RbBaCl3 in No. 148 / GW (G0W0 from r2SCAN) / theoretical VBM–CBM gap 8.10 eV
In2Al5Sb6As in No. 160, -3% biaxial strain in the (0001) plane / PBEsol0 / theoretical VBM–CBM gap 1.33 eV